Calculated properties

| Crystal | Space group | System | Theory | Remark | Result | observed |
|---|---|---|---|---|---|---|
| LaMn2PN | Cmcm | - | r²SCAN | - | ρ 6.27 g cm⁻³; formation energy ΔE_cp relative to the most competing phases -74 meV atom⁻¹; cohesive energy of the solid 4.81 eV atom⁻¹; DOS(E_F) 0.42 per eV per atom | - |
| Cu2ZnGeTe2S2 (1 0 0) | C2 | - | r²SCAN | may be polar | E_surf 0.73 J m-2 | - |
| LaIrO4 | P21/c | - | r²SCAN | - | ρ 7.57 g cm⁻³; formation energy ΔE_cp relative to the most competing phases 87 meV atom⁻¹; cohesive energy of the solid 5.74 eV atom⁻¹ | - |
| MgZr3Ni8 (11-20) | R3m | nonmagnetic calculation | r²SCAN | - | electron work function 4.09 eV | - |
| magnesium metavanadate | P-1 | - | r²SCAN | - | shear modulus G 54 GPa; modulus of elasticity 134 GPa | - |
| TiTa2C2 | C2/c | F interstitial | GGA-PBEsol | - | F binding energy (one added atom) 2.35 eV; volume change on inserting one F atom 4.6 Å^3; change in total cell magnetisation on addition of one fluorine atom 0.00 μ_B | - |
| Co7Ir | Fm-3m | - | r²SCAN | - | shear modulus G 106 GPa; modulus of elasticity 273 GPa | - |
| Ca3InP3 | Pnma | - | HSE | - | calculated smallest valence-to-conduction band separation at the same k-point 1.65 eV; calculated band gap including spin-orbit coupling 1.63 eV | - |
| BiInO3 | Pna21 | - | DD-RSH-CAM with spin-orbit coupling | - | calculated band-gap energy 4.42 eV | - |
| CuZnAuSiSe2S2 | P21 | - | r²SCAN | - | formation energy -0.47 eV atom⁻¹ | - |
| TaTe2 | P-6m2 | - | rev-vdW-DF2 | - | ρ 9.09 g cm⁻³; formation energy ΔE_cp relative to the most competing phases 39 meV atom⁻¹; DOS(E_F) 0.96 per eV per atom | TaTe2 (C2/m): density = 9.4 g/cm³ |
| pyrochlore In2Ir2O7 | - | neutral O monovacancy | r²SCAN | - | change in total supercell magnetisation on introducing a vacancy -2 μ_B | - |
| In2TeS2 | Cmc21 | - | r²SCAN+rVV10 | - | shear modulus G 12 GPa; modulus of elasticity 31 GPa | - |
| TiSn3O8 | Immm | - | HSE | - | formation energy -2.03 eV atom⁻¹ | - |
| TaMoBC | Cmcm | - | r²SCAN | - | magnetic moment 0.00 Bohr magnetons per atom | - |
| MnIr2 | Immm | - | r²SCAN | - | ρ 17.60 g cm⁻³; formation energy ΔE_cp relative to the most competing phases 95 meV atom⁻¹; cohesive energy of the solid 6.04 eV atom⁻¹; DOS(E_F) 0.85 per eV per atom | - |
| TiSnO4 | Cmmm | - | a calculation of effective masses (r²SCAN on HSE06's structure, without spin-orbit coupling) | - | effective electron mass m_n* in the direction of lowest mass 0.68 m_0; electron effective mass in the heaviest direction 0.95 m_0; electron density-of-states effective mass 0.76 m_0; energy of the next band above the CBM at the same k-point, relative to the CBM 1.15 eV; smallest vertical gap to the next band up among states near the conduction band edge 1.00 eV; energy separation between the CBM and the opposite-spin conduction band edge 0.00 eV | - |
| rocksalt barium telluride | - | - | HSE | - | calculated band-gap energy 2.35 eV | - |
| fct CoPt (1 0 1) | - | - | RPBE | on (101), next to Pt | activation barrier E_a for dissociating gaseous CH4 on the surface, calculated with the RPBE functional 1.35 eV; CH4 dissociation TS energy (RPBE) 1.35 eV | - |
| AgAlSnS4 | I-4 | - | r²SCANh | - | calculated band-gap energy 2.75 eV | - |
| tristrontium aluminate | R-3 | - | DD-r²SCANH with spin-orbit coupling | - | calculated band-gap energy 6.65 eV | Sr3Al2O6 (Pa-3): band gap = 6.3 eV |
| Cs6SeI4 | R-3c | (11-20) surface | r²SCAN+rVV10 | - | E_surf 0.14 J m-2 | - |
| Zr2MoSi2 | P4/mbm | - | r²SCAN | - | volume per atom 17.1 A^3/atom | - |
| Sm2ErSi2 | P4/mbm | - | r²SCAN | - | shear modulus G 54 GPa; modulus of elasticity 132 GPa | - |